First-principles data

Compound  System  Theory  Remark  Result
initially bare tetragonal SrTiO3(001), TiO2-ended, after replacing 5.0 O per nm² by S  1.21 nm² cell  r2SCAN+rVV10  a rebuilt layer, which a real surface needn't reach  mean Bader charge before the modification (surface Sr bonded to 1 S of the added atoms) 1.62 e; mean Bader charge after the modification (surface Sr bonded to 1 S of the added atoms) 1.60 e; mean length of the intact back bonds to O before the modification (surface Sr bonded to 1 S of the added atoms) 2.698 Å; mean length of the intact back bonds to O after the modification (surface Sr bonded to 1 S of the added atoms) 2.680 Å
Cl-covered Ru(10-10) at a coverage of 1.1 Cl atoms/nm², starting from the clean surface  0.92 nm² cell  r2SCAN+rVV10  its electronic state is in doubt; r2SCAN+rVV10's magnetism here may be an artefact  mean Bader charge before the modification (surface Ru bonded to 1 Cl of the added atoms) -0.04 e; mean Bader charge after the modification (surface Ru bonded to 1 Cl of the added atoms) 0.13 e; mean length of the intact back bonds to Ru before the modification (surface Ru bonded to 1 Cl of the added atoms) 2.627 Å; mean length of the intact back bonds to Ru after the modification (surface Ru bonded to 1 Cl of the added atoms) 2.647 Å
(11-20) face of 4H-SiC, initially bare, after adsorbing 11.2 HCl per square nanometre  1.07 nm² cell  r2SCAN+rVV10  a rebuilt layer, which a real surface needn't reach  mean Bader charge before the modification (lifted surface C bonded to 2 H of the added atoms) -2.74 e; mean Bader charge after the modification (lifted surface C bonded to 2 H of the added atoms) -1.49 e; mean length of the intact back bonds to Si before the modification (lifted surface C bonded to 2 H of the added atoms) 1.761 Å; mean length of the intact back bonds to Si after the modification (lifted surface C bonded to 2 H of the added atoms) 1.863 Å
silicon (111) surface, initially bare with a (2×2) adatom and rest-atom structure, with 5.2 × 10¹⁴ Br atoms/cm² adsorbed  1.53 nm² cell  r2SCAN+rVV10  a rebuilt layer, which a real surface needn't reach  mean Bader charge before the modification (surface Si bonded to 1 Br of the added atoms) 0.05 e; mean Bader charge after the modification (surface Si bonded to 1 Br of the added atoms) 0.56 e; mean length of the intact back bonds to Si before the modification (surface Si bonded to 1 Br of the added atoms) 2.399 Å; mean length of the intact back bonds to Si after the modification (surface Si bonded to 1 Br of the added atoms) 2.393 Å
initially bare Al(100), after adsorbing 12.6 S per nm²  1.27 nm² cell  r2SCAN+rVV10  a rebuilt layer, which a real surface needn't reach  mean Bader charge before the modification (lifted surface Al bonded to 4 S of the added atoms) 0.00 e; mean Bader charge after the modification (lifted surface Al bonded to 4 S of the added atoms) 2.35 e; mean length of the intact back bonds to Al before the modification (lifted surface Al bonded to 4 S of the added atoms) 2.820 Å; mean length of the intact back bonds to Al after the modification (lifted surface Al bonded to 4 S of the added atoms) 3.079 Å